crystal	system	theory	remark	⁶⁷Zn quadrupolar coupling constant C_Q [MHz]
a-InGaZnO (In:Ga:Zn = 3:1:1)	Zn atom (bonded to 4 O at 1.95 to 2.07 Å), defect-free, quenched sample 5	r2SCAN with semicore states	such values missed their lab check; a learned potential made the glass; the sign means little, as η is near 1	-19.1